Calculated properties

Formula & Theory & Remark & Activation barrier from the adsorbed reactant [eV] \\
\hline
surface reaction CHCCHCC_ads → CCCHCC_ads + H_ads on RuAl(110), Al/Ru termination & rev-vdW-DF2 & this method missed its lab check & 0.93 \\